crystal & case & theory & remark & net growth per cycle (GPC) of Ni at 100 °C [atoms/nm²] & net growth per cycle (GPC) of Ni at 300 °C [atoms/nm²] \\
\hline
thermal ALD of Ni on Ni(111) from NiCp2, then HI, then H2 & doses: 10 Pa for 2 s then 100 Pa for 10 s then 100 Pa for 10 s, with 5 s purges & a mean-field microkinetic model on r2SCAN+rVV10//rev-vdW-DF2 (worse than guessing on published processes) & this model missed its lab check; the model has no sink for the precursor's carbon, so any that stays limits growth; self-limited growth & 0.54 & 1.7 \\